Calculations on a complex of C substituting for Si and C substituting for Si (C_Si–C_Si) in beta-trisilicon tetranitride (total spin moment of 0 μB in the 0 charge state and 1 μB in the -1 charge state, with a metastable structure in the 0 charge state) with DD-r2SCAN (remark: one charge is never the lowest (negative U); the pair isn't bound at some charges; such values missed their lab check) yield a Franck–Condon relaxation energy in charge state 0 after a vertical transition from charge state -1 of 1.03 eV, a Huang–Rhys factor in charge state 0, starting from the geometry of charge state -1 of 11, a ħω_eff, charge state q = 0, along the 0/-1 configuration coordinate of 89 meV, a Franck–Condon relaxation energy in charge state -1 after a vertical transition from charge state 0 of 0.93 eV, a Huang–Rhys factor in charge state -1, starting from the geometry of charge state 0 of 10 and a ħω_eff, charge state q = -1, along the 0/-1 configuration coordinate of 84 meV. Calculations on an ordered monolayer of the thiol C6HF5S (R-SH → RS* + ½ H2, R = pentafluorophenyl) on pristine Ni(111) (2-molecule cell, 3.21 molecules/nm²) with rev-vdW-DF2 yield a ⟨N_bonds⟩ (molecule–surface) of 3 per molecule and a mean d(S_mol–Ni_surf) of 2.23 angstrom. Calculations on Cd substituting for Si (Cd_Si) in nickel disilicide (space group Fm-3m) with r2SCAN meta-GGA yield a partial charge on cadmium from Bader analysis of 0.28 e, a magnetic moment on the Cd atom of 0 μB, a defect relaxation volume of 5.8 Å³, a nearest Cd–Ni separation of 2.50 angstrom and a nearest Cd–Si separation of 2.71 angstrom. Calculations on the band of the antisymmetric Ru-O stretch of O bonded to C and three Ru (mixed with the skeletal bend at Ru bonded to O and 9 Ru; 2 modes per cell) at the reacting site before the step OMe* → O* + CH3* (earlier: OMe is adsorbed alone) on bare Ru(0001) surface (in-plane cell area of 1.0 nm²) with rev-vdW-DF2 yield a d_avg of the bonds involved in the stretching mode of 2.153 angstrom. Calculations on an In atom (bonded to 6 O at 2.11 to 2.25 Å) in amorphous In-Ga-Zn oxide (In:Ga:Zn = 2:1:1) (defect-free, quenched sample 8) with LAK on r2SCAN geometries (remark: such values missed their lab check, which had only other elements; a learned potential made the glass) yield a ¹¹⁵In quadrupole coupling C_Q (eQV_zz/h) of 101 MHz. Calculations on Hf(NMe2)4 adsorbed on GaN(0001), with three Cl for every four top Ga atoms (coverage 0.95 per nm², intact) with r2SCAN+rVV10 (remark: not checked against measurements; the gap nearly closes, so it's sensitive to the cell and method; the slab has an unscreened polarization field) yield an adsorption energy (negative if bound) of -0.73 eV. Calculations on the step in which adsorbed cyclo[CH2CH2CH2CHCH] gives up H to the Al-terminated ZrAl3(110) surface of the D0_23 phase, leaving cyclo[CH2CH2CHCHCH]* with RPBE//rev-vdW-DF2 yield a forward activation barrier from the adsorbed reactant of 1.24 eV and a TS energy vs. gas-phase reactant of 1.05 eV. With r2SCAN on HSE06 geometries, we obtain for a complex of a substitutional Bi dopant and interstitial N (Bi_Si–N_i) in diamond cubic elemental silicon (space group Fd-3m) (charge +1, spin 1/2, about Cs symmetry, nucleus: Si with 1 N at 1.73 Å and 3 Si at 2.30 to 2.56 Å, with the most spin) (remark: sensitive to the k-mesh; the isotropic part lacks core polarization) an isotropic hyperfine interaction with the ²⁹Si nucleus of -133 MHz and an anisotropic ²⁹Si hyperfine constant b (A∥ = a + 2b) of -39.7 MHz. Calculations on an O atom (neighbours Zn at 1.92 Å (which has 4 O), Zn at 1.97 Å (4 O), Zn at 2.01 Å (4 O), In at 2.29 Å (6 O)) in amorphous In-Ga-Zn-O (In:Ga:Zn = 1:1:2) (pristine, quenched model 6, 1 eV broadening, energies calibrated against the measured ZnO peak) with LAK with a full core hole on r2SCAN geometries (remark: such values missed their lab check; a learned potential made the glass) yield a photon energy at which the O K-edge absorption cross section first reaches 0.25 Mb of 531.73 eV, an E_centroid (O K-edge XAS, 528–548 eV) of 538.64 eV, an O K-edge NEXAFS peak position (1st of 2) of 534.2 eV and a hν at the 2nd of 2 O K-edge absorption maxima of 537.2 eV. With HSE06 (relaxed in HSE06), we obtain for interstitial molecular O2 in amorphous gallium zinc oxide (Ga:Zn = 1:2) (at a site beside a void where it rests at charge 0 as a triplet O2 molecule, O–Zn bonds of 2.46 Å and 2.36 Å, Fermi level at the conduction band minimum, against O2 gas) (remark: a learned potential made the glass; not checked against measurements, and a related check on crystals missed; without dispersion; one site in one model) a formation energy of the defect in the 0 charge state of 0.76 eV, a formation energy of the defect in the -1 charge state of -0.43 eV and a formation energy of the defect in the -2 charge state of -1.10 eV. With RPBE//r2SCAN+rVV10, we obtain for the reaction O-SiH(NMe2)2* + NH3 → O-SiH(NH2)(NMe2)* + HNMe2 (co-reactant's ligand exchange; following O-H* + SiH(NMe2)3 → O-SiH(NMe2)2* + HNMe2; the grafted Si is bonded to one O of the surface) on alpha-cristobalite SiO2 (101) surface, single silanol coverage 4.9 /nm² (A = 1.63 nm² per surface cell) (remark: r2SCAN+rVV10 missed its lab check on barriers; a higher saddle may lie on the way; the saddle covers only a later part of the step; the saddle covers only part of the step; the saddle may be that of another motion) a barrier of the reverse reaction, largest rise from a local minimum to a saddle point of 0.95 eV. Calculations on Re substituting for C (Re_C) in 4H-carborundum (4H, C(k) site, q = +1, 2 unpaired electrons, off-center Re) with r2SCAN meta-GGA yield an on-site force constant of Re along the softest direction of 14.6 eV/Å², an on-site force constant of Re along the intermediate principal axis of 35.3 eV/Å² and a maximum principal value of the onsite force-constant tensor Φ_ii of the rhenium atom of 35.5 eV/Å². With rev-vdW-DF2//r2SCAN+rVV10, we obtain for the etch step CF3I(g) → CF3 (on 1 O) + I (on 2 Hf), with the surface's O-Hf and Hf-O formed, and O-Hf and Hf-O parted (CF3I breaking its C-I bond) on bare monoclinic HfO2(001) (1.06 nm² cell) (remark: not checked against measurements; the surface is metastable, as it has a lower form) a reactant adsorption energy before reaction (negative means binding) of -0.59 eV and an energy change from the separated reactants to the product of -2.56 eV. With HSE06 hybrid DFT, we obtain for a complex of Zr substituting for Ga and the O self-interstitial (Zr_Ga–O_i) in monoclinic gallia (charge 0, spin 1/2, on the Ga site with 6 O at a mean 2.00 Å, about C1 symmetry, nucleus: O with 2 Ga at 1.86 to 1.92 Å, 1 O at 2.05 Å and 1 Zr at 2.06 Å, 2.05 Å from the atom with the most spin) (remark: this charge is never the stable one) a p-projected spin magnetization within the atom's PAW sphere of 0.232 electrons. With ωB97M-V/SMD//B3LYP-D4, we obtain for transition state 1 of NH2O⁻ cleaving the Si-C bond between Si(OSiH3)(OH)2 and CH3 in an organosilicate low-k dielectric cluster model, in water (3 further explicit waters, etchant at 1 mol/L, associative path; at this point: Si-O forms) a Wiberg bond order between the central Si and the leaving C of 0.78, an IAO atomic charge at the Si centre of 1.77 e, a net atomic charge of the leaving C from IAO population analysis of -0.92 e and a bond order (Wiberg) of the nascent Si–O bond of 0.24. Calculations on Ni interstitial at the Ga core of the vacancy-type Frank partial in gallium(III) arsenide (space group F-43m) (b = 1/3⟨111⟩, ξ = ⟨110⟩, SF plane (111), best core geometry from the search, supercell length 16.0 Å per defect along the line) with dielectric-dependent r2SCAN hybrid on r2SCAN geometries (remark: the same calculation in r2SCAN missed its lab check in Si; includes the potential of a charged line, which depends on the cell) yield a binding energy to the dislocation (positive = attractive) for a mid-gap Fermi level, charge state +1 at the core and 0 in the bulk of 0.83 eV.